Simulation summary

1. OSG network (SiCOH) of composition Si22C22O33H66 with as many CH3 groups as silicon atoms, one Kr atom, in the limiting constriction of one cell, whose centre lies 1.68 Å from the nearest atom of the undistorted network, shortest contact 2.71 Å for Kr···H: PBE0-D3(BJ) on r2SCAN+rVV10 geometries (remark: not checked against measurements; the glass is a bond-switching model; the gas only turns or shifts at the saddle; the top is approximate, as no saddle converged) permeation activation energy EP (maximum along the most favorable pathway through the glass, measured from the free gas) 0.40 eV, activation energy for diffusion, from the most stable site to the top of the easiest path through the glass 0.59 eV
2. the gas-phase abstraction SiH(N(CH3)2)3 + F → Si(N(CH3)2)3 + HF: ωB97X-D3(BJ) 298 K reaction entropy at 1 bar 35.4 J/(mol K), vibrational zero-point term in ΔrH -1.1 kJ/mol
3. Al0.75Sc0.25N:O in the held-flat layered hexagonal structure, O on 6.25% of anion sites, compensating cation vacancies on 2.08% of cation sites, on a wurtzite-phase (0001) template at +2% epitaxial strain, single quasirandom Al35Sc12N45O3 supercell: r2SCAN+rVV10 effective coordination number of O 2.8, average length of bonds to O 1.893 angstrom
4. C at the Σ13 (431)[-111] symmetric tilt grain boundary in bcc W, one solute atom per 1.02 nm²: DFT-r2SCAN (remark: not checked against measurements) ΔE_seg,FS from interstitial bulk W, minimum-energy site on either fracture surface, negative if bound -2.39 eV
5. lutetium-doped HfO2, antipolar orthorhombic phase (Pbca), 6.25% of cation sites doped, 1.56% of oxygen sites vacant as compensation, polar-phase (111) in-plane lattice, ε∥ = +2%, this phase in its lowest-energy epitaxial orientation, single quasirandom Hf30Lu2O63 supercell: r2SCAN+rVV10 cell volume per cation 33.97 Å^3, half the trace of the in-plane stress tensor (tensile positive) 7.7 GPa
6. amorphous SiO2 with a surface fluorine density of 4.1 nm⁻², N atom (bonded to 2 H and C, and to Si of the surface) of intact adsorbed BuNH2, 0.69 nm⁻² coverage: r2SCAN ΔSCF on r2SCAN+rVV10 geometries (remark: its lab check passed, but had no case like this; one small patch, and a learned potential made the glass; the surface is metastable, as it has a lower form) EB(N 1s) (adsorbate-free surface E_vac = 0, calibrated to one experimental line) 407.30 eV
7. bixbyite In2O3 in Ia-3, Mg on In's site next to a vacancy of In, on the In site with 6 O neighbours at a mean 2.18 Å and the In site with 6 O neighbours at a mean 2.19 Å, net spin 0 μB at charge -2 and 1 μB at charge -3, in a metastable form at charge -2: DFT-r2SCAN (remark: one charge is never the lowest (negative U); the pair isn't bound at some charges) mass-weighted lattice relaxation ΔQ between the -2 and -3 charge states 6.89 amu^½ Å, peak atomic displacement for the -2/-3 charge-state pair 1.20 angstrom
8. fully NH-covered TiN(111), with NH on the N sites that continue the bulk lattice, O atom (bonded to H and C; accepting an H bond from N, donating an H bond to O) of intact adsorbed hexafluoroacetylacetone (enol), 1.08 nm⁻² coverage: RPBE ΔSCF on r2SCAN+rVV10 geometries (remark: not checked against measurements; an idealized termination; a bond of the surface opens) core-level O 1s binding-energy shift (relative to O bonded to H and C in gaseous Hhfac, after adding the adsorbate-free surface's work function) -4.39 eV
9. zinc-blende SiC (3C, F-43m) with 6.25% In substitution on the C sublattice (3.0×10²¹ dopants/cm³), periodic charge-neutral doping, pristine r2SCAN lattice constants, SOC not included: TASK on r2SCAN geometries (remark: not checked against measurements; the valence band edge is ill-defined) theoretical centroid of the majority-spin In p-derived in-gap level, measured from the valence band maximum 1.41 eV, theoretical bottom of the In p in-gap level in the majority-spin channel, referenced to the valence band maximum 0.92 eV, theoretical majority-spin In p gap-level top, E − E_VBM 1.89 eV, in-gap In p-level filling (majority spin) 92 %, percentage of the majority-spin In p in-gap level residing on the In atom 32 %
10. Al2MgO4 spinel in Fd-3m, cubic, Ru_i center: DD-RSH-CAM (remark: a lower state may be missing; this method missed its lab check on levels) zero-phonon line for electron capture in charge state +3 5.44 eV, lattice relaxation energy for electron capture by the +3 charge state 1.08 eV, mean phonon energy ħω for electron capture at q = +3 90 meV, classical nonradiative multiphonon (NMP) barrier for electron capture in charge state +3 4.42 eV, peak emission energy Eem for electron capture at charge +3 (if radiative) 4.36 eV, emission FWHM at room temperature for electron capture in charge state +3 0.75 eV
11. a-In–Ga–Zn–O with cation ratio In:Ga:Zn = 5:1:6, In atom (bonded to 5 O; 2.88 Å from the defect) at interstitial H (charge -1; as a hydroxyl; nearest metals Zn at 2.3 Å, Zn at 2.6 Å, In at 2.7 Å, In at 2.9 Å and In at 2.9 Å): DFT-r2SCAN (remark: not checked against measurements; a learned potential made the glass; it may ionize in a larger cell; metals trap two of the electrons, and in HSE06 such forms are almost never as stable as charge +1; includes a lasting rearrangement of the glass; without the cell's charged background, about 0.2 eV higher per unit of positive charge; with the core hole its sign may differ) In 1s XPS binding energy shift (initial-state approximation) referenced to the mean of all In sites in the defect-free film 0.07 eV, ΔEB(In 1s, initial state) with respect to the same site in the defect-free cell 0.13 eV
12. transition state of the gas-phase protolysis Pt(CH3)2(cod) + CH3CH(CH3)OH → Pt(CH3CH(CH3)O)(CH3)(cod) + CH4, singlet path; cod: 1,5-cyclooctadiene: ωB97X-D3(BJ) r_Pt–C (breaking bond) 2.40 angstrom, breaking-bond Pt-C MBO 0.49, r_H–O (breaking bond) 1.24 angstrom, breaking-bond H-O MBO 0.40, length of the developing platinum–oxygen bond 2.26 angstrom, Mayer bond order of the forming Pt-O bond 0.29
13. rhombohedral YOF in R-3m, Se on O's site: DFT-r2SCAN nearest-neighbour distance dNN of Se (neighbour: Y), charge -4 2.61 angstrom, selenium displacement from the lattice site in the -4 charge state 0.49 angstrom
14. zeta-Nb2O5, Rh_Nb center: DD-RSH-CAM PL FWHM (300 K, hole capture, initial charge -2) 0.67 eV
15. amorphous Ga-Zn oxide (Ga:Zn = 1:2), Zn atom (neighbours O at 1.90, 1.96 and 2.05 Å; H at 1.68 Å; nearest metal Zn at 2.79 Å; 1.68 Å from the defect) at an O vacancy holding two H (charge +2; as one H on metal and a hydroxyl; the missing O was bonded to 4 Zn; nearest metals Zn at 1.8 Å, Zn at 1.9 Å, Zn at 2.1 Å, Zn at 2.4 Å and Zn at 3.4 Å): DFT-r2SCAN (remark: not checked against measurements; a learned potential made the glass; without the cell's charged background, about 0.2 eV higher per unit of positive charge; with the core hole its sign may differ) Zn 1s XPS binding energy shift (initial-state approximation) referenced to the mean of all Zn sites in the defect-free film 0.78 eV, ΔEB(Zn 1s, initial state) with respect to the same site in the defect-free cell 0.72 eV
16. amorphous In-Ga-Zn oxide (In:Ga:Zn = 4:1:1), O atom (bonded to 2 In and 1 Ga; 2.79 Å from the defect) at an O vacancy holding one H (charge -1; as H on metal; the missing O was bonded to 1 In and 2 Ga; nearest metals Ga at 1.6 Å, In at 1.7 Å, Ga at 2.1 Å, In at 3.5 Å and In at 3.6 Å): DFT-r2SCAN (remark: not checked against measurements; a learned potential made the glass; it may ionize in a larger cell; metals trap two of the electrons, and in HSE06 such forms are almost never as stable as charge +1; without the cell's charged background, about 0.2 eV higher per unit of positive charge; with the core hole its sign may differ) O 1s XPS binding energy shift (initial-state approximation) referenced to the mean of all O sites in the defect-free film -0.19 eV, ΔEB(O 1s, initial state) with respect to the same site in the defect-free cell 0.25 eV
17. wurtzite BeO, B_Be center, total magnetic moment 0 μB for q = +1 and 1 μB for q = 0: HISS (remark: one charge is never the lowest (negative U); this method missed its lab check) ε(+/0) − Ev 8.84 eV, donor ionization energy (+/0) 2.00 eV
18. V_O–H complex, with one H inside the vacancy, in a-InGaSnZnO (In:Ga:Sn:Zn = 2:1:1:2), mean across sites: HSE06 (relaxed in HSE06) (remark: a learned potential made the glass; not checked against measurements) reaction energy per H for filling the vacancy from H2 gas (negative = favorable), charge state 0 when empty and +1 when filled, Fermi level at the CBM -0.41 eV, reaction energy per H for filling the vacancy from H2 gas (negative = favorable), charge state +2 when empty and +1 when filled, Fermi level at the CBM -0.15 eV
19. elementary step SiF2N(CH3)2* → SiFN(CH3)2* + F* at the Co/Si-terminated (110) surface of CoSi2: harmonic transition-state theory on optB88-vdW//rev-vdW-DF2 (remark: the same calculation in rev-vdW-DF2 missed its lab check on barriers) log10 kf(200 °C) in s⁻¹ 7.1, log10 kf(300 °C) in s⁻¹ 8.2, log10 kf(400 °C) in s⁻¹ 9.0
20. amorphous Ga-Zn-O with Ga:Zn = 5:1, Zn atom (bonded to 4 O at 1.94 to 2.02 Å), defect-free, melt-quenched sample 3: HSE06 on r2SCAN geometries (remark: such values missed their lab check; a learned potential made the glass) ⁶⁷Zn C_Q 31.9 MHz
21. one NO molecule interacting with a free-standing graphene sheet with a ring hexavacancy whose 6 edge atoms are each bonded to one H atom: RPBE-D3(0) on r2SCAN+rVV10 geometries (remark: r2SCAN+rVV10 missed its lab check on the few such cases measured; partly strain, at r2SCAN+rVV10's lattice constant) ΔE (free gas → permeation TS) 1.19 eV
22. amorphous In-Ga-O with In:Ga = 2:1, metal atom (of those within 4 Å) whose 1s level changes most at an O vacancy (charge +2): r2SCAN ΔSCF (remark: not checked against measurements; a learned potential made the glass; some sites include a lasting rearrangement of the glass) In 3d binding energy shift scatter (1σ, 21 sites where the selected atom is In) 0.35 eV
23. SiH3SiHSiH3 adsorbed on Ni/Si-terminated NiSi(111) precovered with 1.9 dmap per nm², 1.54 nm² cell, dmap: 1-dimethylamino-2-propoxide: RPBE//rev-vdW-DF2 (remark: the same calculation in rev-vdW-DF2 missed its lab check on clean surfaces; the layer has a lower arrangement that the search missed; the clean surface's cell may differ in width) adsorption energy penalty vs. the clean surface (positive = weaker binding) 0.52 eV
24. monoclinic (P21/c) Hf0.5Zr0.5O2 with Ti on 12.5% of the cation sites, clamped to the polar phase's (111) plane at -2% biaxial strain, in its own lowest orientation, one quasi-random Hf14Zr14Ti4O64 cell: HSE06 on r2SCAN+rVV10 geometries (remark: not checked against measurements; the monoclinic phase is strongly distorted) theoretical bandgap energy (counting any defect levels) 4.87 eV
25. a shorted capacitor of polar (Pca21) Hf0.5Zr0.5O2 (001) between Si-ended CoSi2(001) electrodes, 8 cation planes thick, ordered alloy, fluorite-type CoSi2 strained to fit the film, abrupt single-domain model, polarization counted from cubic fluorite, with 1/2 O added and 1/2 H added for each outermost cation at its top interface, polarized toward the top interface: r2SCAN+rVV10 (remark: not checked against measurements) bulk value of the average out-of-plane cation–anion polar shift 0.29 angstrom
26. reaction Ti(CH3)2Cp2* → Ti(CH2)(CH3)Cp2* + H* on Si-terminated C54-TiSi2(111) precovered with 13.2 H per nm², 1.82 nm² surface supercell: rev-vdW-DF2 (remark: this method missed its lab check on clean surfaces' barriers; the surface itself rearranges; the layer rearranges into a lower form than its reference; the layer has a lower arrangement that the search missed; the barrier may be too high, as the path starts above the reactants' lowest state; counts from the reactant's rearranged layer; the top may be too high, as its layer is in a higher form than the reactant's; the search may have missed a lower arrangement of the layer; may include a further rebuilding of the surface; only an estimate, as no saddle converged) forward barrier Ea,fwd, referenced to the adsorbed reactant 2.08 eV
27. ordered inverse spinel SnZn2O4 in P4_122, tetragonal, F_O center, at the 8d position surrounded by 3 Zn and 1 Sn atoms at 2.04 Å on average, taking μ from the elemental phases: r2SCAN with HSE06 band edges (remark: not checked against measurements) defect formation energy at mid-gap -1.81 eV, equilibrium charge state for a mid-gap Fermi level 1 e
28. BN, recoiling N atom, hexagonal BN structure, bonded to 3 B, 192-atom cell at 0 K, at r2SCAN+rVV10's lattice, kicked about 3° off [11-20], 33° from pointing at a bonded neighbour, on a line that passes 0.1 Å from the N atom 2.5 Å ahead: r2SCAN molecular dynamics (remark: not checked against measurements; from the kinematics of one head-on collision with a free atom) threshold H ion energy for any lasting displacement damage 124 eV, threshold He ion energy for any lasting displacement damage 45.0 eV, threshold B ion energy for any lasting displacement damage 31.6 eV, threshold F ion energy for any lasting displacement damage 31.8 eV, threshold Ar ion energy for any lasting displacement damage 40.5 eV, threshold As ion energy for any lasting displacement damage 58.6 eV
29. amorphous In-Ga-O with In:Ga = 1:1, Ga atom (with a share of the trapped electrons; neighbours O at 1.82, 1.99, 2.01 and 2.09 Å; nearest metal Ga at 2.40 Å; 2.59 Å from the defect) at interstitial H (charge -1; as a hydroxyl; nearest metals Ga at 2.6 Å, In at 2.6 Å, In at 2.6 Å, Ga at 3.1 Å and In at 3.2 Å): DFT-r2SCAN (remark: such values missed their lab check; a learned potential made the glass; it may ionize in a larger cell; metals trap two of the electrons, and in HSE06 such forms are almost never as stable as charge +1; includes a lasting rearrangement of the glass) C_Q (e²qQ/h) of ⁷¹Ga -22.8 MHz, electric-field-gradient (EFG) asymmetry η 0.34
30. bare Ta(110), Cl atom (in Cl4Ta; bonded to Ta, and to 2 Ta of the surface; one of 2 alike) of the adsorbed product of the step TaCl5 → TaCl4* + Cl*, coverage 0.81 per nm²: PBEsol ΔSCF on r2SCAN+rVV10 geometries (remark: not checked against measurements; the product may have lower forms) ΔEB(Cl 2p3/2) + Φ(adsorbate-free surface), relative to the average over 5 Cl bonded to Ta in gaseous TaCl5 -1.35 eV
31. MoP in P-6m2, hexagonal, Sc diffusion via vacancies, Mo sublattice, paired with V_Mo, rich limits at the elemental references or the onset of spontaneous vacancy formation, other compounds not considered: PBEsol on r2SCAN geometries (remark: the same calculation in r2SCAN missed its lab check; a structure wasn't relaxed in its final electronic state; diffusion in real samples may be far faster) activation energy of diffusion with equilibrium vacancies, Mo-rich 6.46 eV, activation energy of diffusion with equilibrium vacancies, P-rich 4.93 eV
32. ferroelectric Pca2_1 Hf0.5Zr0.5O2(001) film sandwiched between O-terminated RuO2(100) electrodes under short-circuit conditions, 8 cation planes thick, ordered alloy, rutile RuO2 strained to fit the film, abrupt single-domain model, polarization counted from cubic fluorite, with 1/2 H added for each outermost cation at its top interface, polarized away from the top interface, at the interface that the polarization points away from: r2SCAN+rVV10 (remark: not checked against measurements; the film reconstructed here) areal density of contacts between zirconium in the film and oxygen in the electrode 5.0 per nm², d_min(Zr_film–O_electrode) 2.11 angstrom, average Zr(film)–O(electrode) contact distance 2.29 angstrom, areal density of contacts between zirconium in the film and ruthenium in the electrode 6.3 per nm², d_min(Zr_film–Ru_electrode) 2.95 angstrom, average Zr(film)–Ru(electrode) contact distance 3.35 angstrom